First-principles data

DD-PBE0 gives H_i defect in amorphous In-Ga-Zn oxide, cation ratio In:Ga:Zn = 4:1:1 (174-atom model no. 2, EF = E_CBM, chemical potential from ½H₂) (remark: a learned potential made the glass; the activation energy is too high, to judge by measurements) a lowest formation energy plus long-range migration barrier (charge +1) of 0.34 eV.
PBEsol gives a Ta_{Si} center in diamond cubic Si [#227] (q = +1, with off-site relaxation of the tantalum atom) (remark: from a small supercell, whose images affect the defect strongly) a distance from Ta to Si (the 3 nearest Si among the neighbors of Ta and of its starting site) of 2.45 Å, a stretching force constant between Ta and Si (the 3 nearest Si among the neighbors of Ta and of its starting site) of 10.8 eV/Å², a distance from Ta to Si (the 4th nearest Si among the neighbors of Ta and of its starting site) of 2.74 Å, a stretching force constant between Ta and Si (the 4th nearest Si among the neighbors of Ta and of its starting site) of 3.1 eV/Å², a distance from Ta to Si (the 5th to 7th nearest Si among the neighbors of Ta and of its starting site) of 3.08 Å and a stretching force constant between Ta and Si (the 5th to 7th nearest Si among the neighbors of Ta and of its starting site) of 0.7 eV/Å².
PBEsol predicts that amorphous Ti80Si20 (melt-quenched) (remark: a learned potential made the glass) has a density of 4.57 g/cm³.
PBEsol on r²SCAN+rVV10 geometries predicts that a w-AlN(0001) capacitor with SrO-terminated SrNbO₃(001) electrodes under short-circuit boundary conditions (8 cation layers thick, cubic perovskite SrNbO₃ strained to match the film, single domain with abrupt interfaces) (remark: the same calculation in r2SCAN+rVV10 missed its lab check; the electrode is strained by up to 5.7%; an electrode reconstructed; sensitive to spin; includes any change in the interface's bonding) has a change in the electron barrier on polarization switching (pointing away from the electrode minus toward it) of 2.86 eV.
r²SCAN on r²SCAN+rVV10 geometries predicts that a C atom (bonded to 2 H and 2 C; the higher in binding energy of 2 such) of intact adsorbed BuSH on dried amorphous SiO2, with strained, exposed Si and 1.4 free OH per nm² (coverage 0.69 per nm²) (remark: one small patch, and a learned potential made the glass; the surface is metastable, as it has a lower form) has a Bader charge of C (ground state) of 0.05 e, a Bader charge of C (with the core hole, counting its charge) of -1.05 e and an adsorbate's gain of Bader electrons with the core hole (which overstates the charge transfer) of 0.09.
HSE06 on r²SCAN geometries predicts that an O atom (bonded to 2 In and 1 Zn at 1.98 to 2.06 Å) in amorphous In-Ga-Zn oxide (In:Ga:Zn = 2:2:1) (defect-free, quenched sample 2) (remark: such values missed their lab check; a learned potential made the glass) has a quadrupole coupling C_Q of ¹⁷O of 5.48 MHz.
HSE06 on r²SCAN geometries gives an In atom (neighbours O at 2.16, 2.17, 2.20, 2.20, 2.21 and 2.35 Å; nearest metal Ga at 3.01 Å; 4.17 Å from the defect) at an O vacancy (charge +1; the missing O was bonded to 1 In and 3 Zn; nearest metals Zn at 1.7 Å, Zn at 1.9 Å, In at 2.1 Å, Zn at 2.5 Å and Ga at 3.6 Å) in amorphous multicomponent oxide with In, Ga and Zn cations in a mole ratio of 1:1:4 (remark: not checked against measurements; a learned potential made the glass; it may ionize in a larger cell; this method's Ga and In couplings were 30 to 70% too small in two measured radicals; the isotropic part lacks core polarization; this form is never the stable one in HSE06) an isotropic ¹¹⁵In hyperfine coupling of 23.5 MHz, a principal ¹¹⁵In hyperfine value (smallest in size) of 23.0 MHz, a principal ¹¹⁵In hyperfine value (middle in size) of 23.2 MHz and a principal ¹¹⁵In hyperfine value (largest in size) of 24.2 MHz.
LAK + Boltzmann transport with a constant mean free path gives ZrKS₂ [#166] (r2SCAN-optimized geometry) (remark: the same calculation in r2SCAN missed its lab check; the lattice has imaginary phonons at 295 K in one or more functionals; so anisotropic that a polycrystal's value can lie far from the mean) an apparent carrier density from the size of the mean Hall coefficient at 295 K of 1.71 ×10²² cm⁻³ and a Hall mobility at 295 K per nm of mean free path of 1.82 cm²/(V s).
HSE06 + transition-state theory with r²SCAN prefactors gives interstitial H in amorphous InGaZnO4 (cooled at 270 K/ps) (mean over samples) (remark: a learned potential made the glass; the activation energy is too high, to judge by measurements) an activation energy of the defect's diffusivity (charge +1, 100 to 400 °C) of 1.31 eV.
transition-state theory on ωB97M-V//r²SCAN+rVV10 gives the reaction [C7H5O2]* + Ru(tmm)(CO)3 → [C7H5O2]Ru(tmm)(CO)2* + CO (Ru(tmm)(CO)3 = tricarbonyl(trimethylenemethane)ruthenium) at a full inhibitor layer of benzoic acid (bound by PhCOOH + NH2* → C7H5O2* + NH3; 4.3 per nm²), less one molecule per cell, on amorphous Si₃N₄ film surface with NH₂ and NH site densities of 4.3 and 4.3 nm⁻², respectively (surface cell area 1.16 nm², p = 10 Pa) (remark: not checked against measurements; its edge-sharing tetrahedra may be unusually reactive; one patch of a glass that a learned potential made; the slab has a lower form; with estimated vibrations) a Arrhenius activation energy of the reaction from the adsorbed state (250 °C) of 1.67 eV, a log10 of the rate constant of the reaction from the adsorbed state in s⁻¹ (250 °C) of -2.6, a log10 of the reverse rate constant in s⁻¹ (250 °C) of 9.9 and a log10 of the reaction probability per collision (250 °C) of -15.0.
scalar-relativistic r²SCAN predicts that an isolated Cu⁰–Y⁰ atom pair (projectile: Cu, target: Y at rest, energy: lab frame, scattering: classical, potential: repulsive part, state: lowest found) (remark: not checked against measurements) has a nuclear stopping cross section (at 171 eV) of 319 eV Å², a nuclear stopping cross section (at 514 eV) of 603 eV Å², a nuclear stopping cross section (at 1715 eV) of 1140 eV Å² and a nuclear stopping cross section (at 5144 eV) of 1820 eV Å².
r2SCAN predicts that wurtzite GaN with Li on 4.17% of the cation sites and Ti on 8.33% of the cation sites (stress-free, one quasi-random Ga42Ti4Li2N48 cell, single domain) (remark: not checked against measurements) has an elastic constant C11 of 327 GPa, an elastic constant C12 of 126 GPa, an elastic constant C13 of 99 GPa, an elastic constant C33 of 351 GPa and an elastic constant C44 of 88 GPa.
r2SCAN predicts that the vanadium interstitial in zinc-blende SiGe (atomically ordered alloy, net magnetization 2 μB/cell (q = +1), 1 μB/cell (q = 0), metastable structure at q = +1) (remark: the spin is unsure; such energies were too low in their lab check) has a vertical emission energy if radiative (electron capture at charge +1) of 0.15 eV, a vertical photoionization energy (electron release from charge 0) of 0.32 eV, a vertical emission energy if radiative (hole capture at charge 0) of 0.45 eV and a vertical photoionization energy (hole release from charge +1) of 0.62 eV.
r²SCAN on r²SCAN+rVV10 geometries predicts that a free-standing (001) slab of tetragonal (P42/nmc) HfO₂ with 8 cation layers (both surfaces with 2 × (2 F in place of one O) per 25 Å² cell each, indexed to a 3.6 Å × 3.6 Å × 5.2 Å cell) (remark: not checked against measurements; the film left that phase as it relaxed, and what it became depends on the search) has an excess energy per surface area (mean of both faces, relative to the crystal and free HF and H2O at 0 K) of -1.395 J/m², an energy relative to the bulk monoclinic (P21/c) phase and free HF and H2O at 0 K of -129.2 meV per cation, an energy change from the bare film (per O replaced by 2 F, taking up HF and giving off H2O, negative if favorable) of -2.286 eV and a magnitude of the difference between its faces' vacuum levels of 0.00 eV.
r²SCAN + Boltzmann transport with a constant mean free path gives PbMgCa [#62] (relaxed using the r2SCAN functional, b the shortest axis and c the longest) (remark: not checked against measurements; its Fermi surface is small, so slight doping could change this greatly) a transverse orbital magnetoresistance Δρ/ρ (averaged over three axes, with field times mean free path at 100 T nm) of 4.7 %, a transverse orbital magnetoresistance Δρ/ρ (averaged over three axes, with field times mean free path at 1000 T nm) of 220 %, a longitudinal orbital magnetoresistance Δρ/ρ (averaged over three axes, with field times mean free path at 100 T nm) of 0.81 % and a longitudinal orbital magnetoresistance Δρ/ρ (averaged over three axes, with field times mean free path at 1000 T nm) of 14 %.
r²SCAN-D4/SMD//B3LYP-D4 gives the cleavage of the Si–Ge bond by aqueous F⁻ in the SiH₂F-GeH₃ cluster model of SiGe (3 additional explicit water molecules, 1 M etchant, associative mechanism) (remark: this method missed its lab check; the change with temperature is unreliable; ωB97M-V's barriers for Ge and SiGe are far above those from measured etch rates) a log10 of the Eyring rate per bond in s⁻¹ (80 °C, 1 mol/L of etchant) of 4.5.
ωB97M-V//ωB97X-D3(BJ) gives the NH₂⁻ + SnCl(NH₂)₂ fragmentation channel in DEA to gaseous SnCl(NH₂)₃ (remark: not checked against measurements) a thermochemical threshold energy at 0 K of 2.43 eV.
PBEsol on HSE06 geometries gives a Mg_{Sn} center in rutile SnO₂ (charge 0, spin 1, about C2v symmetry, nucleus: Sn with 6 O at 2.01 to 2.08 Å, 4.68 Å from the atom with the most spin, mean of 2 alike) (remark: not a gapped ground state in this method; the isotropic part lacks core polarization) an isotropic ¹¹⁹Sn hyperfine coupling a of 20.5 MHz and an axial ¹¹⁹Sn hyperfine coupling b (A∥ = a + 2b) of 0.22 MHz.
r²SCAN-D4/SMD//B3LYP-D4 with no outer waters and a literature proton hydration energy predicts that the aqueous equilibrium [TeOF3(OH)2]⁻ ⇌ [TeO2F3(OH)]²⁻ + H⁺ (remark: the same calculation in ωB97M-V/SMD missed its lab check; the method's mean absolute error on like measurements is 4.0 log units) has a pKa at 25 °C of 9.9.
r2SCAN gives amorphous SiOₓ (x = 1.5) containing one interstitial Al atom (charge state q = +3, lowest-energy site per supercell, averaged over supercells) (remark: this method missed its lab check; the glass is a bond-switching model) a distance from Al to its nearest atom of 1.83 Å.
r2SCAN predicts that an O atom (bonded to 2 Ga; to 3 Ga without the defect; 2.00 Å from the defect) at an O vacancy holding one H (charge -1; as H on metal; the missing O was bonded to 3 Ga; nearest metals Ga at 2.1 Å, Ga at 2.2 Å, Ga at 2.3 Å, Ga at 3.1 Å and Ga at 3.7 Å) in In-Ga-O in the amorphous phase (In:Ga at. ratio 1:5) (remark: such values missed their lab check; a learned potential made the glass; metals trap two of the electrons, and in HSE06 such forms are almost never as stable as charge +1; includes a lasting rearrangement of the glass) has a quadrupole coupling C_Q of ¹⁷O of -6.08 MHz and a field-gradient asymmetry η of 0.78.
LAK ΔSCF on r²SCAN geometries predicts that an O atom (neighbours Ga at 1.89 Å (which has 5 O), In at 2.03 Å (4 O), In at 2.17 Å (5 O); 2.61 Å from the defect) at an O vacancy (charge +2; the missing O was bonded to 4 In; nearest metals In at 2.4 Å, Ga at 2.4 Å, In at 2.6 Å, In at 2.7 Å and In at 2.7 Å) in amorphous In-Ga-Zn oxide (In:Ga:Zn = 3:1:1) (remark: not checked against measurements; a learned potential made the glass; the structure isn't a minimum in HSE06; without the cell's charged background, about 0.2 eV higher per unit of positive charge) has a core-level O 1s binding-energy shift (relative to its element's mean in the defect-free film) of 0.84 eV.
RPBE//rev-vdW-DF2 predicts that ScCl₃ on Al/Sc-terminated Al₃Sc(111) with 10.3 preadsorbed H atoms/nm² (surface cell area 1.16 nm²) (remark: the same calculation in rev-vdW-DF2 missed its lab check on clean surfaces) has an adsorption energy (negative if bound) of -1.24 eV and a change in adsorption energy from the clean surface (positive if weaker) of 0.57 eV.
CCSD(T)//PBE0-D3(BJ) gives the gas-phase reaction [AlH2(OtBu)]2 → 2 AlH2(OtBu) (remark: not checked against measurements) a dissociation enthalpy at 298 K of 261.6 kJ/mol.